First-principles data

| compound | space group | theory | remark | DOS within ~0.2 eV of EF [states/eV per atom] | average band velocity magnitude at EF [10⁵ m/s] |
|---|---|---|---|---|---|
| SbFeNAs | R3m, no. 160 | LDA | doubtful | 0.566 | 5.876 |